First-principles data

ZrPtIn in F-43m was studied in r2SCAN, where its modulus of rigidity equals 24 GPa and its Young's modulus (Y) equals 69 GPa.

SrYGaGeO6 in Pc was studied in r2SCAN+rVV10, where its modulus of rigidity equals 100 GPa and its Young's modulus (Y) equals 256 GPa.

Li2V7S8 in P-3m1 was studied in r2SCAN, where its modulus of rigidity equals 58 GPa and its Young's modulus (Y) equals 143 GPa.

LaTi3NbN5 in Pmmn was studied in r2SCAN, where its modulus of rigidity equals 130 GPa and its Young's modulus (Y) equals 329 GPa.

Within r2SCAN, CaGa₂SiO₆ in P-1 is found to have a modulus of rigidity of 59 GPa and a Young's modulus (Y) of 153 GPa.

Al₃₉AsP₄₀ in Cm was studied in r2SCAN, where its modulus of rigidity equals 49 GPa and its Young's modulus (Y) equals 123 GPa.

Within r2SCAN, Co₄IrPd₄ in P6₃/mmc is found to have a modulus of rigidity of 88 GPa and a Young's modulus (Y) of 232 GPa.

Within r2SCAN, Ni2FeSb in P4/nmm is found to have a modulus of rigidity of 26 GPa and a Young's modulus (Y) of 68 GPa.

Within r2SCAN, Sc₃Zr₄N₈ in C2/m is found to have a modulus of rigidity of 146 GPa and a Young's modulus (Y) of 353 GPa.

Within r2SCAN, D024 ZrPd₃ is found to have a modulus of rigidity of 85 GPa and a Young's modulus (Y) of 222 GPa.

CdS in C2/m was studied in r2SCAN+rVV10, where its modulus of rigidity equals 12 GPa and its Young's modulus (Y) equals 33 GPa. Measurements on CdS (hexagonal, P63mc) find a shear modulus of 15 GPa (293 K, polycrystal average from single-crystal data) and a Young's modulus of 42 GPa (293 K, polycrystal average from single-crystal data).

Within r2SCAN+rVV10, LiCaSb in F-43m is found to have a modulus of rigidity of 29 GPa and a Young's modulus (Y) of 69 GPa.

LiCuSi₂B₁₂ in Cc was studied in r2SCAN, where its modulus of rigidity equals 134 GPa and its Young's modulus (Y) equals 322 GPa.

Within r2SCAN, LiCuMgSe₂ in P3m1 is found to have a modulus of rigidity of 32 GPa and a Young's modulus (Y) of 82 GPa.

Within r2SCAN, ZnAlCrS₄ in Imma is found to have a modulus of rigidity of 50 GPa and a Young's modulus (Y) of 127 GPa.

Y₂Cu₂O₂(OH)SeS in R3m was studied in r2SCAN+D4, where its modulus of rigidity equals 35 GPa and its Young's modulus (Y) equals 92 GPa.

HgCd₃O₂F₄ in Ibca was studied in r2SCAN+rVV10, where its modulus of rigidity equals 20 GPa and its Young's modulus (Y) equals 56 GPa.

ScCo₃B₂ in P6/mmm (no spin) was studied in r2SCAN, where its modulus of rigidity equals 139 GPa and its Young's modulus (Y) equals 350 GPa.

Within PBEsol, Sc₄SnSe₃ in I4/mmm is found to have a modulus of rigidity of 47 GPa and a Young's modulus (Y) of 118 GPa.

Within r2SCAN+rVV10, Ba₂RhZn in P6₃/mmc is found to have a modulus of rigidity of 7 GPa and a Young's modulus (Y) of 18 GPa.

Within r2SCAN+rVV10, LiBaGa₂AlN₄ in P4₂/m is found to have a modulus of rigidity of 85 GPa and a Young's modulus (Y) of 210 GPa.

Within r2SCAN+rVV10, ScTiSb in Pnma is found to have a modulus of rigidity of 54 GPa and a Young's modulus (Y) of 136 GPa.

Within r2SCAN, Pb12O17 in P1 is found to have a modulus of rigidity of 14 GPa and a Young's modulus (Y) of 38 GPa.

Within r2SCAN, CaGa₂Te₄ in I-4 is found to have a modulus of rigidity of 8 GPa and a Young's modulus (Y) of 22 GPa.